crystal  case  method  remark  result
a-SiO$_{2}$ (4.1 OH/nm²)  reaction Mo(CO)6 → Mo(CO)5* + CO at a full inhibitor layer of HCOOH (bound by HCOOH + OH* → CHO2* + H2O; 4.1 per nm²), less one molecule per cell,, 1.45 nm² cell  r2SCAN+rVV10  one patch of a glass that a learned potential made; the slab has a lower form  Mo–O distance of the forming or breaking bond in the activated complex 3.02 Å; Mo–C distance of the forming or breaking bond in the activated complex 3.16 Å
a-Si$_{3}$N$_{4}$ surface bearing 4.3 NH$_{2}$ groups and 4.3 NH groups per nm²  reaction [C2H3O2]* + Mo(NtBu)2(NMe2)2 → NMe2* + [C2H3O2]Mo(NtBu)2(NMe2) (Mo(NtBu)2(NMe2)2 = bis(tert-butylimido)bis(dimethylamido)molybdenum) at a full inhibitor layer of acetic acid (bound by AcOH + NH2* → C2H3O2* + NH3; 4.3 per nm²), 1.16 nm² cell  r2SCAN+rVV10  an unconfirmed saddle; one patch of a glass that a learned potential made; other bonds change too; the slab has a lower form  Mo–O distance of the forming or breaking bond in the activated complex 2.17 Å; N–Si distance of the forming or breaking bond in the activated complex 1.85 Å; Mo–N distance of the forming or breaking bond in the activated complex 2.41 Å; O–Si distance of the forming or breaking bond in the activated complex 2.21 Å
a-Al$_{2}$O$_{3}$ (7.2 OH/nm²)  reaction Mo(CO)6 → Mo(CO)5* + CO at a full inhibitor layer of (dimethylamino)dimethyl(octyl)silane (bound by SiMe2(nOct)(NMe2) + H* → SiC10H23* + C2H7N; 2.7 per nm²), less one molecule per cell,, 1.11 nm² cell  r2SCAN+rVV10  an unconfirmed saddle; one patch of a glass that a learned potential made; the slab has a lower form  Mo–O distance of the forming or breaking bond in the activated complex 2.74 Å; Mo–C distance of the forming or breaking bond in the activated complex 2.68 Å
bare (110) face of molybdenum  reaction [O]* + MoO2Cl2 → Cl* + [O]MoO2Cl* at a full inhibitor layer of acetic acid (bound by AcOH → C2H3O* + O* + ½ H2; 3.9 per nm²), 1.54 nm² cell  r2SCAN+rVV10  an unconfirmed saddle  Mo–O distance of the forming or breaking bond in the activated complex 2.11 Å; shorter reacting Mo-Cl distance at the transition state 2.57 Å; longer reacting Mo–Cl bond distance at the saddle point 3.48 Å